compound  space group  case  method  density of states within about 0.4 eV of the Fermi level [states/eV per atom]
Ag5In2Sn  Pmmm, No. 47  Zn-for-In substitution, with 12.5% zinc  MS0  0.296
Ca2MgCu4Si3  P-4m2, No. 115  -  HSEsol  0.304
RhPtCuAl  F-43m, No. 216  -  rev-vdW-DF2  0.417
SrIrZnGa  R3m  neutral Ir vacancy, 32-atom cell  r2SCAN  0.447
LaYCu2  P4/mmm  -  WC  0.876
PtSSe  P-3m1, No. 164  -  r²SCAN+D3(BJ)  0.187
Hf4GaN2  P21/m  neutral N-on-Ga antisite, 28-atom cell  r²SCAN+D3(BJ)  0.289
Ta3Sn  Pm-3n, No. 223  -  optB88-vdW  1.004